bare Ru(0001), intact adsorbed SiMe2(NMe2)2, coverage 0.99 per nm² | r²SCAN on r²SCAN+rVV10 geometries | work function with the adsorbate: 3.01 eV
bare Mo(110) surface, intact adsorbed SiMe3(OEt), adsorption density 0.89 nm⁻² | r²SCAN on r²SCAN+rVV10 geometries | work function with the adsorbate: 3.31 eV